Calculated properties

Task: estimate the DFT-r2SCAN result for Al4CuCa3 (No. 59).
Answer: nearest neighbours (Cu–Al) 2.52 Å and nearest neighbours (Ca–Cu) 2.87 Å

Task: estimate the DFT-r2SCAN result for Cu2SiSe2S (No. 36).
Answer: nearest neighbours (Si–S) 2.21 Å, nearest neighbours (Si–Se) 2.25 Å and nearest neighbours (Cu–S) 2.27 Å

Q: What does r2SCAN+rVV10 give for LaRb2CsBr6 (No. 14)?
A: The hole mass (at 7° from the normal to the ab plane) is 5.4 m_e, the hole mass (at 7° from a) is 17 m_e and the hole mass (along b) is 19 m_e.

Task: estimate the DFT-HSE06 result for MoTiBa2O6 (No. 139).
Answer: computed least direct gap 0.56 eV

Task: estimate the DFT-r2SCAN result for CuFe3Hf4 (No. 123).
Answer: states at the Fermi level per eV per atom of its element (Hf 5d) 0.53, states at the Fermi level per eV per atom of its element (Fe 3d) 0.41 and states at the Fermi level per eV per atom of its element (Cu 3d) 0.18

Q: What does DFT-r2SCAN give for LiBaErS3 (Cmcm)?
A: The field gradient Vzz (Li) is -0.037 ×10²¹ V/m², the field gradient's asymmetry (Li) is 0.14, the quadrupole coupling size (Li) is 0.036 MHz, the highest NQR line (Li) is 0.018 MHz, the field gradient Vzz (Ba) is -1.48 ×10²¹ V/m² and the field gradient's asymmetry (Ba) is 0.84.

Task: estimate the r2SCAN+U result for Co3La4O10 (No. 14).
Answer: states at the Fermi level 0.070 per eV per atom

Task: estimate the DFT-r2SCAN result for Ru2LaGe2B (No. 123).
Answer: field gradient Vzz (La) -4.93 ×10²¹ V/m², field gradient's asymmetry (La) 0.00, quadrupole coupling size (La) 24.5 MHz, highest NQR line (La) 5.26 MHz, field gradient Vzz (Ru) 4.70 ×10²¹ V/m² and field gradient's asymmetry (Ru) 0.17

Task: estimate the DFT-r2SCAN result for Ga4Ir2NiCa (No. 166).
Answer: unscreened plasma energy of free electrons 4.64 eV, least unscreened plasma energy over polarisations 2.15 eV, lowest plasmon 16.96 eV, plasmonic quality −ε1/ε2 at 633 nm 0.27, sunlight absorbed by an opaque piece 41 % and daylight through a 10 nm film 30 %

Q: What does r2SCAN+rVV10 give for Sn3GeSe4 (No. 13)?
A: The volume is 26.1 Å³ per atom.

Task: estimate the r2SCAN+rVV10 result for Sr2ICl3 (Amm2).
Answer: electron mass (along c) 0.43 m_e, electron mass (along a) 0.46 m_e and electron mass (along b) 0.48 m_e

Q: What does DFT-HSE06 give for KNaBa2B2O6 (No. 12)?
A: The computed band gap is 5.13 eV.

Task: estimate the DFT-r2SCAN result for TiCoCuS4 (No. 74).
Answer: volume 16.5 Å³ per atom

Q: What does DFT-r2SCAN give for Ba2Pt6SiP (R-3m)?
A: The mean Bader charge (Ba) is 1.37 e, the mean Bader charge (Pt) is -0.66 e, the mean Bader charge (Si) is 1.23 e and the mean Bader charge (P) is 0.00 e.

Q: What does DFT-r2SCAN give for InAgSc (No. 187)?
A: The reflectance (450 nm) is 40 %, the reflectance (550 nm) is 51 %, the reflectance (633 nm) is 60 % and the reflectance (650 nm) is 61 %.

Q: What does r2SCAN+rVV10 give for NaH6TeO6F (R3)?
A: The hole mass (in the ab plane) is 24 m_e and the hole mass (along c) is 5.8 m_e.